First-principles data

O'3-NaNiO2 [C2/m] by r2SCAN+U => bulk over shear modulus 1.57, longitudinal sound speed 6.98 km/s, transverse sound speed 4.10 km/s, mean sound speed 4.54 km/s, Debye temperature 631 K, minimum lattice thermal conductivity 1.8 W/(m K)
orthorhombic Mg₆Pd₅In [No. 71] by DFT-r2SCAN (remark: metallic, and in good metals electrons carry most of the heat) => bulk over shear modulus 3.12, longitudinal sound speed 4.46 km/s, transverse sound speed 2.11 km/s, mean sound speed 2.38 km/s, Debye temperature 277 K, minimum lattice thermal conductivity 0.74 W/(m K)
MgNi2O4 [I41/a] by r2SCAN+U => bulk over shear modulus 2.71, longitudinal sound speed 7.33 km/s, transverse sound speed 3.64 km/s, mean sound speed 4.09 km/s, Debye temperature 567 K, minimum lattice thermal conductivity 1.8 W/(m K)
trigonal Y₆ZnSi₂S₁₄ [No. 143] by DFT-r2SCAN => bulk over shear modulus 2.12, longitudinal sound speed 5.49 km/s, transverse sound speed 2.95 km/s, mean sound speed 3.30 km/s, Debye temperature 357 K, minimum lattice thermal conductivity 0.84 W/(m K)
Mg3Hf2 [R-3m] by DFT-r2SCAN (remark: metallic, and in good metals electrons carry most of the heat) => bulk over shear modulus 2.31, longitudinal sound speed 3.92 km/s, transverse sound speed 2.06 km/s, mean sound speed 2.30 km/s, Debye temperature 242 K, minimum lattice thermal conductivity 0.56 W/(m K)
monoclinic Ba₃NiZn₃ [No. 12] by DFT-r2SCAN (remark: metallic, and in good metals electrons carry most of the heat) => bulk over shear modulus 3.01, longitudinal sound speed 2.51 km/s, transverse sound speed 1.20 km/s, mean sound speed 1.35 km/s, Debye temperature 130 K, minimum lattice thermal conductivity 0.28 W/(m K)
monoclinic Cr₂ZrS₄ [No. 12] by DFT-r2SCAN (remark: metallic, and in good metals electrons carry most of the heat) => bulk over shear modulus 1.66, longitudinal sound speed 5.74 km/s, transverse sound speed 3.32 km/s, mean sound speed 3.68 km/s, Debye temperature 414 K, minimum lattice thermal conductivity 0.98 W/(m K)
triclinic Ni₈ZnP₂ [No. 2] by DFT-r2SCAN (remark: metallic, and in good metals electrons carry most of the heat) => bulk over shear modulus 3.57, longitudinal sound speed 5.78 km/s, transverse sound speed 2.61 km/s, mean sound speed 2.95 km/s, Debye temperature 395 K, minimum lattice thermal conductivity 1.2 W/(m K)
monoclinic Mg₈Au₂Ga [No. 12] by DFT-r2SCAN (remark: metallic, and in good metals electrons carry most of the heat) => bulk over shear modulus 2.05, longitudinal sound speed 4.27 km/s, transverse sound speed 2.32 km/s, mean sound speed 2.59 km/s, Debye temperature 285 K, minimum lattice thermal conductivity 0.68 W/(m K)
tetragonal La₅Au₄Zn [No. 123] by DFT-r2SCAN (remark: metallic, and in good metals electrons carry most of the heat) => bulk over shear modulus 3.06, longitudinal sound speed 3.13 km/s, transverse sound speed 1.50 km/s, mean sound speed 1.68 km/s, Debye temperature 167 K, minimum lattice thermal conductivity 0.38 W/(m K)
tetragonal YGe₂NbO₈ [No. 119] by DFT-r2SCAN => bulk over shear modulus 2.34, longitudinal sound speed 7.68 km/s, transverse sound speed 4.00 km/s, mean sound speed 4.48 km/s, Debye temperature 584 K, minimum lattice thermal conductivity 1.7 W/(m K)
cubic Y₄GeAs₃ [No. 221] by DFT-r2SCAN (remark: metallic, and in good metals electrons carry most of the heat) => bulk over shear modulus 1.66, longitudinal sound speed 5.10 km/s, transverse sound speed 2.95 km/s, mean sound speed 3.27 km/s, Debye temperature 334 K, minimum lattice thermal conductivity 0.72 W/(m K)
double perovskite Ba2ScNbO6 [Fm-3m] by DFT-r2SCAN => bulk over shear modulus 1.59, longitudinal sound speed 6.98 km/s, transverse sound speed 4.08 km/s, mean sound speed 4.53 km/s, Debye temperature 559 K, minimum lattice thermal conductivity 1.5 W/(m K)
monoclinic Cr₂NiIr₂ [No. 12] by DFT-r2SCAN (remark: metallic, and in good metals electrons carry most of the heat) => bulk over shear modulus 1.73, longitudinal sound speed 5.25 km/s, transverse sound speed 3.00 km/s, mean sound speed 3.33 km/s, Debye temperature 422 K, minimum lattice thermal conductivity 1.1 W/(m K)
tetragonal Nb₃Rh₂Au [No. 123] by DFT-r2SCAN (remark: metallic, and in good metals electrons carry most of the heat) => bulk over shear modulus 2.88, longitudinal sound speed 5.24 km/s, transverse sound speed 2.55 km/s, mean sound speed 2.87 km/s, Debye temperature 337 K, minimum lattice thermal conductivity 0.90 W/(m K)
lisiguangite (BiCuPtS₃) by DFT-r2SCAN => bulk over shear modulus 2.68, longitudinal sound speed 3.73 km/s, transverse sound speed 1.86 km/s, mean sound speed 2.09 km/s, Debye temperature 228 K, minimum lattice thermal conductivity 0.56 W/(m K)
orthorhombic Ir₂Cu₃Zn₃ [No. 47] by DFT-r2SCAN (remark: metallic, and in good metals electrons carry most of the heat) => bulk over shear modulus 3.50, longitudinal sound speed 4.59 km/s, transverse sound speed 2.09 km/s, mean sound speed 2.35 km/s, Debye temperature 299 K, minimum lattice thermal conductivity 0.89 W/(m K)
rhombohedral YbOCl [No. 166] by r2SCAN+rVV10 => bulk over shear modulus 1.88, longitudinal sound speed 3.36 km/s, transverse sound speed 1.88 km/s, mean sound speed 2.09 km/s, Debye temperature 236 K, minimum lattice thermal conductivity 0.57 W/(m K)
tetragonal MnPtHfO₆ [No. 102] by r2SCAN+U => bulk over shear modulus 2.52, longitudinal sound speed 6.39 km/s, transverse sound speed 3.26 km/s, mean sound speed 3.65 km/s, Debye temperature 489 K, minimum lattice thermal conductivity 1.5 W/(m K)
monoclinic Ag₂CO₃ by DFT-r2SCAN => bulk over shear modulus 3.88, longitudinal sound speed 3.78 km/s, transverse sound speed 1.66 km/s, mean sound speed 1.87 km/s, Debye temperature 240 K, minimum lattice thermal conductivity 0.73 W/(m K)
monoclinic Gd₅V₂O₁₂ [No. 5] by r2SCAN+U => bulk over shear modulus 2.18, longitudinal sound speed 5.91 km/s, transverse sound speed 3.15 km/s, mean sound speed 3.52 km/s, Debye temperature 443 K, minimum lattice thermal conductivity 1.2 W/(m K)
Ca8MgAu2 [C2/m] by DFT-r2SCAN (remark: metallic, and in good metals electrons carry most of the heat) => bulk over shear modulus 3.35, longitudinal sound speed 3.34 km/s, transverse sound speed 1.54 km/s, mean sound speed 1.74 km/s, Debye temperature 160 K, minimum lattice thermal conductivity 0.34 W/(m K)
Zr4O [Cmce] by DFT-r2SCAN (remark: metallic, and in good metals electrons carry most of the heat) => bulk over shear modulus 2.11, longitudinal sound speed 5.54 km/s, transverse sound speed 2.98 km/s, mean sound speed 3.33 km/s, Debye temperature 370 K, minimum lattice thermal conductivity 0.89 W/(m K)
tetragonal Nb₈Co [No. 139] by DFT-r2SCAN (remark: metallic, and in good metals electrons carry most of the heat) => bulk over shear modulus 3.73, longitudinal sound speed 5.29 km/s, transverse sound speed 2.35 km/s, mean sound speed 2.65 km/s, Debye temperature 306 K, minimum lattice thermal conductivity 0.83 W/(m K)
Rb3MnH5 [I4/mcm] by DFT-r2SCAN => bulk over shear modulus 1.45, longitudinal sound speed 3.17 km/s, transverse sound speed 1.90 km/s, mean sound speed 2.10 km/s, Debye temperature 227 K, minimum lattice thermal conductivity 0.51 W/(m K)
hexagonal BaCdOS [No. 186] by DFT-r2SCAN => bulk over shear modulus 2.53, longitudinal sound speed 4.06 km/s, transverse sound speed 2.07 km/s, mean sound speed 2.32 km/s, Debye temperature 239 K, minimum lattice thermal conductivity 0.55 W/(m K)
triclinic NaMg₃AlMo₅O₂₀ [No. 2] by DFT-r2SCAN => bulk over shear modulus 2.01, longitudinal sound speed 5.54 km/s, transverse sound speed 3.03 km/s, mean sound speed 3.38 km/s, Debye temperature 421 K, minimum lattice thermal conductivity 1.1 W/(m K)
monoclinic Pt₂IrSe₆ [No. 12] by r2SCAN+rVV10 (remark: metallic, and in good metals electrons carry most of the heat) => bulk over shear modulus 3.59, longitudinal sound speed 2.89 km/s, transverse sound speed 1.30 km/s, mean sound speed 1.47 km/s, Debye temperature 157 K, minimum lattice thermal conductivity 0.39 W/(m K)
tetragonal Pd₉Au₂Sn [No. 123] by DFT-r2SCAN (remark: metallic, and in good metals electrons carry most of the heat) => bulk over shear modulus 3.87, longitudinal sound speed 4.25 km/s, transverse sound speed 1.86 km/s, mean sound speed 2.10 km/s, Debye temperature 250 K, minimum lattice thermal conductivity 0.71 W/(m K)
Cs2KTbCl6 [Fm-3m] by r2SCAN+rVV10 => bulk over shear modulus 2.24, longitudinal sound speed 3.20 km/s, transverse sound speed 1.69 km/s, mean sound speed 1.89 km/s, Debye temperature 173 K, minimum lattice thermal conductivity 0.35 W/(m K)
rhombohedral SrRu₂O₈ [No. 148] by DFT-r2SCAN => bulk over shear modulus 1.78, longitudinal sound speed 3.27 km/s, transverse sound speed 1.85 km/s, mean sound speed 2.06 km/s, Debye temperature 244 K, minimum lattice thermal conductivity 0.61 W/(m K)
trigonal Ba₃CoSb₂O₉ [No. 164] by r2SCAN+U => bulk over shear modulus 1.72, longitudinal sound speed 5.98 km/s, transverse sound speed 3.42 km/s, mean sound speed 3.80 km/s, Debye temperature 472 K, minimum lattice thermal conductivity 1.2 W/(m K)